Formula & Case & Theory & Remark & Result \\
\hline
a-InGaZnO₄ & Zn atom (neighbours O at 1.97, 1.99 and 2.00 Å; H at 1.63 Å; nearest metal Zn at 2.71 Å; 1.63 Å from the defect) at an O vacancy holding two H (charge +1; as two H on metals; the missing O was bonded to 1 Ga and 3 Zn; nearest metals Zn at 1.8 Å, Zn at 1.9 Å, Zn at 2.6 Å, Ga at 3.1 Å and In at 3.4 Å) & DFT-r2SCAN & a learned potential made the glass; the structure isn't a minimum in HSE06; this form is never the stable one in HSE06 & site-projected s spin magnetisation (PAW sphere) 0.008 electrons; l = 1 projected spin population in the atom's PAW augmentation sphere 0.013 electrons; l = 2 spin population in the atom's PAW augmentation sphere 0.005 electrons \\
clean RuAl(110) slab & C atom (bonded to 2 H, C and Al, and to Ru of the surface; C-C 1.53 Å, C-Al 2.20 Å, C-surface Ru 2.32 Å) of intact adsorbed AlEt3, at a coverage of 1.00/nm² & RPBE ΔSCF on r2SCAN+rVV10 geometries & its lab check passed, but had no case like this & C 1s binding energy (referenced to the Fermi level, calibrated to one measured line) 284.11 eV \\
a free-standing (110) film of 10 cation layers cut from rock salt (Fm-3m) MgO & 2×2 cell, with 5 H2O taken up on each face per 50 Å² cell & r2SCAN+rVV10 & not checked against measurements & mean d(M–OH) for surface OH bonded to 2 cations 1.99 Å; mean QTAIM charge of surface OH with 2 nearest-neighbour cations -0.82 e; mean d(M–OH) for surface OH bonded to 4 cations 2.07 Å; mean QTAIM charge of surface OH with 4 nearest-neighbour cations -0.86 e; average Bader charge q of non-cation-bound H₂O at the surface -0.04 e \\
gas-phase dissociative ionization e⁻ + SiH3(CH2tBu) → SiH2(CH2tBu) + H⁺ + 2 e⁻ & - & B2GP-PLYP-D3(BJ)//ωB97X-D3(BJ) & not checked against measurements & thermochemical threshold Eth(0 K) 17.40 eV \\
single K atom on suspended single-layer 1T-PtS₂ with one V_S in the top face & - & RPBE on r2SCAN+rVV10 geometries & the same calculation in r2SCAN+rVV10 missed its lab check & depth of the deepest binding site below the free-atom energy (positive if bound) 2.40 eV; ΔETS for atom permeation, referenced to the gas-phase atom 2.74 eV; energy change from an adatom on the pristine sheet to the most stable site -0.74 eV; energy of the penetration transition state referenced to the adatom on the pristine sheet 4.39 eV \\
reaction Co(tmeda)Cl2* → Co(CH3N(CH3)CH2CHN(CH3)CH3)Cl2* + H* on Si-terminated CoSi2(111) & tmeda: tetramethylethylenediamine & r2SCAN+rVV10//rev-vdW-DF2 & this method puts whole depositions too far uphill; a bond is so stretched that an adsorbate may be little more than its pieces & ΔrE for separately adsorbed species -0.29 eV \\
polar orthorhombic (Pca21) ZrO2 with Gd on 6.25% of the cation sites and compensating vacancies on 1.56% of the O sites & (001) film at +3% biaxial strain, one quasi-random Zr30Gd2O63 cell, single domain, axis 1 the long one and 3 along the polarization as counted from fluorite & r2SCAN+rVV10 & not checked against measurements & e33 -2.22 C m⁻²; e31 -3.34 C m⁻²; e32 -2.29 C m⁻²; e15 -0.52 C m⁻²; e24 0.55 C m⁻² \\
AlH₂[MeC(NMe)2] on CoAl(110) with Al/Co termination & Me-amd: N,N'-dimethylacetamidinate & rev-vdW-DF2 & - & C–C bond length in the adsorbate 1.50 Å; r(Al–H) within the adsorbate 1.95 Å \\
polar orthorhombic (Pca21) ZrO2 with Ge on 3.12% of the cation sites & stress-free, one quasi-random Zr31GeO64 cell & DFT (LDA) & not checked against measurements & Hill-averaged bulk modulus 218 GPa; shear modulus G (VRH) 105 GPa \\
wurtzite GaN with Mg on 12.5% of the cation sites and Mo on 4.17% of the cation sites & stress-free, one quasi-random Ga40Mg6Mo2N48 cell & DFT-PBEsol & not checked against measurements & electromechanical coupling factor kt² 2.5 % \\
the reaction CH2C* → CH2* + C* on Si-terminated hexagonal MoSi2(10-11) & - & harmonic transition-state theory on r2SCAN+rVV10//rev-vdW-DF2 & the same calculation in rev-vdW-DF2 missed its lab check on barriers; no saddle was found on the path & log10 of the rate constant of the forward reaction in s⁻¹ at 200 °C -3.2; log10 of the rate constant of the forward reaction in s⁻¹ at 300 °C -0.2; log10 of the rate constant of the forward reaction in s⁻¹ at 400 °C 1.9; 300 °C reverse rate constant per site at unit coverages, log10(k/s⁻¹) -1.8 \\
aqueous cleavage of the Si-O bond of Si(CH3)3-OSi(OH)3 (a cluster model of a silylated oxide or low-k film) by water (helped by F⁻) & 1 M etchant, +3 explicit H2O, direct reaction, no adduct formed & ωB97M-V/C-PCM//B3LYP-D4 & this method missed its lab check & Gibbs free energy barrier at 25 °C (largest rise from the reactants or any preceding minimum) 111.1 kJ mol⁻¹; log₁₀(k_TST/s⁻¹) per bond (25 °C, [etchant] = 1 M) -6.7 \\
a-Al₂O₃/a-InGaZnO₄ interface with a nearby oxygen vacancy & distance to interface 1 = 6.4 Å, in a-InGaZnO₄, neighbors 2 × In, 2 × Zn, EF − E_VBM(a-InGaZnO₄) = 0, μ from the O₂ molecule & DFT-r2SCAN & one site in one model; the defect moves or rebonds away from this site; not converged with the cell's size; a lower structure may be missing; not checked against measurements & formation energy (q = +2) -0.98 eV \\
a-Si₃N₄ with an areal density of 4.3 per nm² for NH₂ and 4.3 per nm² for NH & reaction [C2H3O2]* + Hf(NEtMe)4 → NEtMe* + [C2H3O2]Hf(NEtMe)3 (Hf(NEtMe)4 = tetrakis(ethylmethylamido)hafnium) at a full inhibitor layer of acetic acid (bound by AcOH + NH2* → C2H3O2* + NH3; 4.3 per nm²), less one molecule per cell,, 1.16 nm² supercell & HSE06-D3(BJ)//r2SCAN+rVV10 & not checked against measurements; crowded by its periodic images; from a constrained structure, not a true saddle; its edge-sharing tetrahedra may be unusually reactive; one patch of a glass that a learned potential made; the slab has a lower form & activation energy Ea referenced to the adsorbed state 2.26 eV \\
complex of WCl₅I with AlClI₂ formed when WCl₆ and AlI₃ exchange ligands in the gas phase & singlet spin state & PBE0-D3(BJ)//ωB97X-D3(BJ) & not checked against measurements & H − H(separated reactants) at 298 K -60.6 kJ mol⁻¹ \\
Al(CH3)Cl2 adsorbed on Al-terminated γ-TiAl(110) & - & rev-vdW-DF2 & this method missed its lab check on binding energies & harmonic ΔG_ads at 200 °C, 10 Pa -0.42 eV; harmonic ΔG_ads at 300 °C, 10 Pa -0.15 eV; harmonic ΔG_ads at 400 °C, 10 Pa 0.11 eV \\
the gas-phase dissociative electron attachment e⁻ + MoOF2 → MoOF + F⁻ & - & B2GP-PLYP-D3(BJ)//ωB97X-D3(BJ) & not checked against measurements & thermochemical threshold Eth(0 K) 2.19 eV \\
H adatom on clean NiAl(110) & surface coverage 1.08 /nm² & r2SCAN+rVV10 & - & length of the shortest adsorbate-to-surface H-Ni bond 1.68 Å \\
the reaction Co(Me-amd)* → Co(CH3NC(CH3)NCH2)* + H* on Co/Si-terminated CoSi(100) & Me-amd: N,N'-dimethylacetamidinate & RPBE//rev-vdW-DF2 & the barrier may be too low, as DFT didn't follow the whole path; the top lies below the separated reactants or products & forward activation barrier from the adsorbed reactant 0.34 eV \\
the gas-phase reaction Ir(hfac)(CO)2 → Ir(CO)2 + hfac & hfac: hexafluoroacetylacetonato & a collision-limit estimate on ωB97M-V//PBE0-D3(BJ) & not checked against measurements; spin-orbit coupling is treated only roughly & upper-bound log10 k(p→∞) at 200 °C, with k in s⁻¹ -27.1; upper-bound log10 k(p→∞) at 300 °C, with k in s⁻¹ -18.7; upper-bound log10 k(p→∞) at 400 °C, with k in s⁻¹ -12.9 \\
α-cristobalite SiO2(101) with 4.9 single silanols per nm² & C atom (in C9H23HfN3; bonded to 3 H and C; one of 3 alike) of the adsorbed product of the step O-Hf(NEtMe)3* + H → O-Hf(NEtMe)2(NMeCHMe)* + H2 (earlier: Hf(NEtMe)4 binds at O-H and loses NEtMe as HNEtMe), coverage 0.61 per nm² & r2SCAN on r2SCAN+rVV10 geometries & the product may have lower forms & ground-state Bader charge of C -0.02 e; Bader charge on C in the core-hole state, including the charge of the hole -1.10 e; gain in QTAIM electron population of the adsorbate due to the core hole (exaggerates the charge transfer) 0.08; range (max − min) of C 1s shifts over like atoms in the initial-state approximation 0.29 eV \\
gas-phase dissociation Sb(vinyl)Cl2⁻ → SbCl2 + C2H3⁻ & - & ωB97M-V//ωB97X-D3(BJ) & not checked against measurements & dissociation energy D_0 3.86 eV \\
amorphous InZnO_x (In/Zn = 1/1) & O atom (bonded to 2 In and 2 Zn; 2.54 Å from the defect) at an O vacancy holding one H (charge +1; as H on metal; the missing O was bonded to 4 In; nearest metals In at 2.1 Å, In at 2.2 Å, In at 2.2 Å, In at 2.4 Å and Zn at 3.5 Å) & LAK on r2SCAN geometries & such values missed their lab check; a learned potential made the glass & ¹⁷O quadrupolar coupling constant C_Q -1.73 MHz \\
loss of one Cl atom from adsorbed MoOCl₄ to the Mo(321) surface, leaving MoOCl₃* and Cl*, at an oxygen precoverage of 10.8 atoms per nm² & surface cell area 1.11 nm² & harmonic transition-state theory on rev-vdW-DF2 & this method missed its lab check on clean surfaces' barriers; the layer rearranges into a higher form than its reference, and a lower one may exist; it may split as it lands; the barrier may be too high, as the path starts above the reactants' lowest state; may be too fast, as any rise to the separated fragments isn't counted & log10 of the rate constant of the forward reaction in s⁻¹ at 200 °C 3.5; log10 of the rate constant of the forward reaction in s⁻¹ at 300 °C 5.2; log10 of the rate constant of the forward reaction in s⁻¹ at 400 °C 6.3 \\